Simulation summary

Compound  Case  Method  Remark  Result
SiH3(NEt2) adsorbed on α-quartz SiO2(0001) with 9.7 geminal silanols per nm²  coverage 0.70 per nm², intact  rev-vdW-DF2//r2SCAN+rVV10  the same calculation in r2SCAN+rVV10 missed its lab check  adsorption energy, defined as E(adsorbate/surface) − E(surface) − E(free adsorbate) -0.65 eV
HexSH adsorbed on amorphous Al2O3 with 7.2 OH per nm²  coverage 0.45 per nm², intact  r2SCAN+rVV10  not checked against measurements; one small patch, and a learned potential made the glass; the surface is metastable, as it has a lower form  adsorption energy, defined as E(adsorbate/surface) − E(surface) − E(free adsorbate) -1.09 eV
SiMe3(OMe) adsorbed on Si(100)-(2×1), with one H on each dimer atom  coverage 0.85 per nm², intact  ωB97M-V//r2SCAN+rVV10  not checked against measurements  adsorption energy, defined as E(adsorbate/surface) − E(surface) − E(free adsorbate) -0.43 eV
MoCl$_4$ adsorbed on the Mo(111) surface  -  rev-vdW-DF2  this method missed its lab check; some starts fell apart, so it may be short-lived  energy of adsorption (negative = exothermic) -5.66 eV; formation energy with Mo(s), HCl(g) and H$_2$(g) as reference states -6.13 eV
CO$_2$ adsorbed on hydroxylated monoclinic HfO$_2$($\bar{1}$11), with 2.3 terminal OH, 2.3 bridging OH and 2.3 H$_2$O per nm²  coverage 0.76 per nm², intact  HSE06-D3//r2SCAN+rVV10  not checked against measurements  adsorption energy, defined as E(adsorbate/surface) − E(surface) − E(free adsorbate) -0.91 eV
Ru(acac)2(CO)2 adsorbed on Ru(0001) precovered with 5.7 NH per nm²  1.59 nm² cell, acac: acetylacetonate  optB88-vdW//rev-vdW-DF2  the same calculation in rev-vdW-DF2 missed its lab check on clean surfaces  energy of adsorption (negative = exothermic) -2.17 eV; change in adsorption energy relative to the clean surface (positive = weaker binding) 0.59 eV